crystal & symmetry & case & functional & remark & result \\
\hline
monoclinic HfO2 & P2_1/c & Hf-site W adjacent to Hf-site Sn, charge -2, spin 1, about C1 symmetry, nucleus: W with 7 O at 1.97 to 2.21 Å, part of the defect and with the most spin & DD-PBE0 on HSE06 geometries & transition-metal guests' couplings missed their lab check; much of the isotropic part may be the PAW potential's error; the PAW potential made test molecules' isotropic parts too large; the orbital term is left out, and may be large; the isotropic part lacks core polarization & A_iso(¹⁸³W) -196 MHz \\
amorphous indium gallium zinc oxide with an atomic ratio of In:Ga:Zn = 1:4:1 & - & O atom (bonded to 1 In, 1 Ga and 1 Zn; 2.35 Å from the defect) at an O vacancy holding one H (charge -1; as H on metal; the missing O was bonded to 1 In, 1 Ga and 1 Zn; nearest metals Ga at 1.5 Å, In at 1.8 Å, Zn at 2.3 Å, In at 3.4 Å and Ga at 3.6 Å) & r2SCAN meta-GGA & such values missed their lab check; a learned potential made the glass; metals trap two of the electrons, and in HSE06 such forms are almost never as stable as charge +1 & ¹⁷O quadrupolar coupling constant C_Q 4.91 MHz; asymmetry parameter of the nuclear quadrupole interaction 0.54 \\
Ru & P6_3/mmc & complex of two silicon atoms replacing two ruthenium atoms, 96-site supercell, 4.33 Å apart, on lattice sites 4.27 Å apart, sharing 3 host neighbours & r2SCAN meta-GGA & - & relaxation volume change ΔV_rel on pairing 0.1 Å^3; max. displacement of a matrix atom 0.03 Å; q_Bader(Si) 0.33 e; shortest Si-Ru interatomic distance 2.63 Å; offset Δr(Si) from the lattice site 0.03 Å \\
MoS2 & - & molybdenum recoil atom, 2H polytype, bonded to 6 S, 150-atom cell at 0 K, at r2SCAN+rVV10's lattice, kicked along [-1 0.52 0.48 0.11], 36° from pointing at a bonded neighbour, on a line that passes 0.9 Å from the Mo atom 3.0 Å ahead & r²SCAN molecular dynamics & not checked against measurements & threshold displacement energy for any permanent damage 31.1 eV; displacement threshold Td for generating any Frenkel pair 31.1 eV \\
aqueous-phase scission of the molybdenum–oxygen bond in MoO2(OH)-OMoO2OH (a molecular model for MoO3) by the HF2⁻ ion & - & no further explicit waters, etchant at 1 mol/L, a path on which the metal first binds the new group & PBE0-D3(BJ)/SMD//B3LYP-D4 & this method missed its lab check; the change with temperature is unreliable; another path, with a much lower barrier, may be taken instead; the metal has fewer neighbors than in many solids, so may react far more easily than its film; the metal may hold too few waters; with so few waters the barrier may be far off; ωB97M-V's barriers on metals are below measured ones; forms with a further bridge, which can be much lower, were left out & lg(k/s⁻¹) per bond from Eyring theory at 80 °C and c(etchant) = 1 mol/L 9.9 \\
HfO2/SiO2 on s-Si0.75Ge0.25(001) (pseudomorphic to Si) & - & O atom (bonded to 1 Si at 1.62 Å and 1 Sb at 2.02 Å with an angle of 151°; bonded to the added Sb; at the Si0.75Ge0.25/SiO2 interface at the channel's upper face) at a Si dangling bond (backed by one Ge, one O and one Si) with Sb in place of the Si (charge 0; 0.3 Å into the Si0.75Ge0.25 from the Si0.75Ge0.25/SiO2 interface at the channel's upper face) in a stack & PBEsol ΔSCF on HSE06 geometries & atoms' shifts narrowly missed their lab check; one small model of the interface; the alloy is an ordered stand-in & O 1s binding energy shift with respect to the average peak position within the amorphous SiO2 on top of the channel without the defect -1.87 eV; initial-state ΔEB of O 1s relative to the mean line in amorphous SiO2 on the channel's upper surface without the defect -0.40 eV; final-state contribution to the O 1s core-level shift, referenced to the mean line in the defect-free amorphous SiO2 on the channel's upper face -1.47 eV \\
wurtzite-phase Al0.67Sc0.33N(0001) layer between two tungsten (110) contacts held at the same potential & - & 8 cation planes thick, ordered alloy with zigzag chains of the rarer cation, bcc W strained to fit the film, abrupt single-domain model, polarized from bottom to top, with one N moved from the film's outermost layer into the electrode at the bottom interface, one per 83 Å², neutral cell & r²SCAN+rVV10 & not checked against measurements & total-energy change for uptake of that nitrogen atom by the electrode 2.08 eV; net electrons gained by the bottom electrode's host atoms from the defect (QTAIM) -0.07; number of electrons donated by the defect to the top electrode's own atoms (Bader analysis) -0.04; moved-N Bader charge -1.46 e; depth of the moved N beyond the electrode's first metal plane 1.01 Å \\
unsaturated three-coordinated C with three C back-bonds close to the interface of SiO2 on diamond(111) & - & 0.7 Å into the diamond from interface 1, total charge 0, reaction: C• + H2 → C-H + H & LC-ωPBE & one path at one site in one model; not checked against measurements & EIS relative to neutral DB + H2(g) 0.10 eV; ETS relative to neutral DB + H2(g) 0.72 eV; final-state energy on the reaction path, measured from the unreacted neutral dangling bond and isolated H2 -0.01 eV; ΔE_rxn (separated reactants → separated products) -0.07 eV \\